First-principles data

1. clean W(110) vs. amorphous SiO$_2$ with 4.1 OH/nm², initial uptake of HfCl4 after the inhibitor hexafluoroacetylacetone (enol) (100 Pa; a full layer wherever it stays), precursor at 10 Pa: transition-state theory on r²SCAN+rVV10 (no better than guessing on published processes) (remark: this method missed its lab check on sticking probabilities; first steps on ideal surfaces, not a film's selectivity; one patch of a glass that a learned potential made; the slab has a lower form; this approach missed its lab check on selectivity; uptake on W(110) is rough) log10 of the ratio of the uptake rate on W(110) to that on SiO$_2$ at 150 °C 0.0